Computed values

Formula & System & Functional & Remark & Result \\
\hline
hydrogen-terminated germanium (111) with one Ge-H bond per top-layer atom & etch step (*Ge)GeH(OH)2 → *GeH + Ge(OH)2(g) (Ge(OH)2 leaving), A$_{cell}$ = 1.25 nm² & r²SCAN+rVV10 & this method missed its lab check on barriers & E$_{a}$ 1.87 eV; backward activation energy E$_{a}$,b (adsorbed products as reference) 1.21 eV \\
β-Si$_{3}$N$_{4}$(0001) surface with 6.0 NH$_{2}$/nm² and 6.0 NH/nm² & reaction B-N-H* + SiH2Cl2 → B-N-SiH2Cl* + HCl (next cycle's ligand exchange; following N-H* + BCl3 → N-BCl2* + HCl and then N-BCl2* + NH3 → N-BCl(NH2)* + HCl and then N-BCl(NH2)* + NH3 → N-B(NH2)2* + HCl; the grafted B is bonded to one NH of the surface), A$_{cell}$ = 1.50 nm² & r²SCAN+rVV10 & this method missed its lab check on barriers & intrinsic activation energy (adsorbed state to transition state) 0.46 eV; E$_{TS}$ relative to the separated reactants -0.21 eV; reverse energy barrier from the product state before desorption 0.75 eV; maximum rise in energy from any state to a later one on the full reaction and desorption profile 1.20 eV \\
α-cristobalite SiO$_{2}$(101) with 4.9 Q3 silanols (single Si-OH) per nm² & reaction O-Fe(acac)2* + H2O → O-Fe(OH)(acac)* + Hacac (co-reactant's ligand exchange; following O-H* + Fe(acac)3 → O-Fe(acac)2* + Hacac; the grafted Fe is bonded to one O of the surface), in-plane supercell area 1.63 nm² & RPBE//r²SCAN+rVV10 & r2SCAN+rVV10 missed its lab check on barriers; a higher saddle may lie on the way; a lower path may exist & ΔE‡ (from the adsorbed state) 0.60 eV; transition state energy with respect to the isolated reactants 0.25 eV; energy barrier of the reverse surface reaction, from adsorbed products 0.06 eV; maximum uphill energy along the full pathway through desorption, from any state to any later one 0.60 eV \\
otherwise uncovered (110) surface of GaSb & reaction PH3(g) + CH3* → PH2* + CH4(g) (exchange with a surface group; the molecule's H atom bonds to the surface group's C atom, and the rest of the molecule stays on the surface) at a surface Ga atom, H on an adjacent Sb, 1.58 nm² surface cell & HSE06-D3(BJ)//r²SCAN+rVV10 & not checked against measurements & ΔE‡ (from the adsorbed state) 1.30 eV; transition state energy with respect to the isolated reactants 0.27 eV; energy barrier of the reverse surface reaction, from adsorbed products 1.37 eV \\
(001)-oriented Si with an otherwise H-saturated 2×1 surface reconstruction & reaction F* + H* → HF(g) (recombinative desorption) at facing atoms of two dimer rows (Si-F and Ge-H), A$_{cell}$ = 2.36 nm² & r²SCAN+rVV10 & this method missed its lab check on barriers; a state with two lone dangling bonds may have a lower, spin-polarized form & E$_{a}$ 2.97 eV; reverse energy barrier from the product state before desorption 0.06 eV; maximum rise in energy from any state to a later one on the full reaction and desorption profile 3.07 eV \\
RuAl(110) with 4.0 Cl per nm² on its terrace & etch step *RuCl3 + *Cl → RuCl4(g) (the Ru is an adatom, and takes Cl from the terrace), 1.00 nm² cell & RPBE//r²SCAN+rVV10 & not checked against measurements; its electronic state is in doubt; r2SCAN+rVV10's magnetism here may be an artefact & E$_{a}$ 0.05 eV; transition-state energy relative to the adsorbed products 0.48 eV \\
clean bixbyite-type Y$_{2}$O$_{3}$(111) & etch step CH3F(g) → CH3 (on 1 O) + F (on 3 Y) (CH3F breaking its C-F bond), A$_{cell}$ = 1.94 nm² & rev-vdW-DF2//r²SCAN+rVV10 & not checked against measurements & barrier height ΔE‡ above the adsorbed pre-reaction complex 1.37 eV; barrier height relative to the separated reactants 0.67 eV; reverse barrier 3.49 eV \\
adsorbate-free hexagonal La$_{2}$O$_{3}$(0001) & etch step CHF3(g) → CHF2 (on 1 La and 1 O) + F (on 3 La), with the surface's La-O formed (CHF3 breaking its C-F bond), A$_{cell}$ = 1.20 nm² & HSE06-D3(BJ)//r²SCAN+rVV10 & not checked against measurements; a lower path may exist & barrier height ΔE‡ above the adsorbed pre-reaction complex 2.47 eV; barrier height relative to the separated reactants 2.12 eV; reverse barrier 4.07 eV; overall reaction barrier, taken as the greatest climb from any state to one after it 2.47 eV \\
Ge(001) surface with a 2×1 surface unit cell and H termination & reaction C (second layer) + Ge (top layer) → C (top layer) + Ge (second layer) (direct exchange between the top two layers; the two bonded atoms swap places directly, with no adatom or vacancy to help), in-plane supercell area 2.56 nm² & RPBE//r²SCAN+rVV10 & not checked against measurements; a structure isn't fully relaxed; the path was followed in a higher electronic state & ΔE‡ (largest minimum-to-saddle-point energy rise) 2.72 eV; reverse activation barrier, largest minimum-to-saddle rise 3.59 eV \\
ScF3(100) at its fivefold site & ligand transfer F* + SOCl2 → Cl* + SOFCl, which hands Cl to a top Sc atom (originally bonded to 5 F), 1.62 nm² cell & ωB97M-V//r²SCAN+rVV10 & r2SCAN+rVV10 missed its lab check on barriers; a lower path may exist & barrier height measured from the adsorbed state 1.03 eV; TS energy relative to separated reactants -0.27 eV; transition-state energy relative to the adsorbed products 0.59 eV; effective activation energy E$_{a}$,eff (largest uphill climb from any state to a later one, desorption included) 1.13 eV \\
H-terminated Si(100)-(2×1) with one H per dimer atom & reaction Si-H* + Ge(NMe2)4 → Si-Ge(NMe2)3* + HNMe2 (ligand exchange on a hydrogen-ended surface), A$_{cell}$ = 1.18 nm² & RPBE//r²SCAN+rVV10 & not checked against measurements & intrinsic activation energy (adsorbed state to transition state) 1.41 eV; E$_{TS}$ relative to the separated reactants 1.96 eV; reverse energy barrier from the product state before desorption 1.66 eV; maximum rise in energy from any state to a later one on the full reaction and desorption profile 1.96 eV \\
bare monoclinic WO3(001) & reaction TiCl4 → TiCl3* + Cl* (dissociative adsorption), 1.08 nm² cell & HSE06-D3(BJ)//r²SCAN+rVV10 & r2SCAN+rVV10 missed its lab check on barriers & ΔE‡ (from the adsorbed state) 0.54 eV; transition state energy with respect to the isolated reactants -0.54 eV; reverse barrier 0.15 eV; effective energy barrier (largest climb from any state to any later state on the path) 0.54 eV \\